{"compound": "Na3OBr", "space_group": "Pm-3m", "method": "HSE06 hybrid DFT", "theoretical minimum direct energy gap [eV]": 3.40}
{"compound": "(20-21) HfTi3 surface", "space_group": "P63/mmc", "method": "r2SCAN meta-GGA", "ΔE_Cl* (r2SCAN) [eV]": -3.083}
{"compound": "In4Se3S", "space_group": "P63mc", "method": "HSE06 hybrid DFT", "theoretical minimum direct energy gap [eV]": 1.28, "theoretical SOC-corrected band gap [eV]": 1.25}
{"compound": "(031) Ba2MgCu2 surface", "space_group": "Immm", "method": "r2SCAN meta-GGA", "WF [eV]": 2.3}
{"compound": "Hg3Cd11", "space_group": "Immm", "method": "r2SCAN meta-GGA", "net spin moment [Bohr magnetons per atom]": 0.0}
{"compound": "KLa4Se5", "space_group": "C2/m", "method": "r2SCAN meta-GGA", "shear modulus [GPa]": 32, "elastic modulus [GPa]": 81}
{"compound": "tetragonal SrHfO3", "space_group": "I4/mcm", "method": "HSE06 hybrid DFT", "ΔH_f [eV atom⁻¹]": -3.5, "experimental value": "SrHfO3 (monoclinic): formation enthalpy = -3.787 eV/atom"}
{"compound": "(011) Cu2VO5 surface", "space_group": "P21/c", "method": "r2SCAN+U+rVV10", "valence band maximum below the vacuum level [eV]": 7.7}
{"compound": "BaZn3Sn", "space_group": "I4mm", "system": "(112) surface", "method": "r2SCAN meta-GGA", "γ_surf [J/m2]": 0.6}
{"compound": "(001) Y3ReC3 surface", "space_group": "Cmcm", "method": "r2SCAN meta-GGA", "γ_surf [J/m2]": 1.2}
{"compound": "kusachiite (Bi2CuO4)", "system": "(001) surface", "method": "r2SCAN meta-GGA", "remark": "on (001), next to Cu and O", "r2SCAN E_act for surface dissociation of H2 (gas-phase initial state) [eV]": 0.918, "E_ads(dissociated H2, adjacent fragments, r2SCAN) [eV]": 0.45, "TS energy for H2 bond scission calculated with the r2SCAN meta-GGA [eV]": 0.92}
{"compound": "CdBeTe2", "space_group": "I-42d", "method": "r2SCAN+rVV10", "hydrogenic donor ionization energy E_D [meV]": 56.5, "donor Bohr radius [Å]": 12.7, "effective static dielectric constant seen by a point charge": 9.9}